compound & space group & experiment & method & result \\
\hline
tetragonal zinc iron oxide (ZnFe5O8) & I-4m2, #119 & Zn0.5Fe2.5O4 (alloy, spinel, Fd-3m): saturation moment per atom = 0.829 μB & r2SCAN+U & magnetization 1.23 T \\
triclinic C13H9Fe2NO6S & P-1, #2 & - & r2SCAN+rVV10 & number of electrons in occupied 2p states per C atom 2.5; carbon 2p band centre (filled states only, valence band top at zero) -5.77 eV; number of electrons in occupied 2p states per O atom 4.4; oxygen 2p band centre (filled states only, valence band top at zero) -6.40 eV; number of electrons in occupied 3p states per S atom 4.2; sulfur 3p band centre (filled states only, valence band top at zero) -3.25 eV \\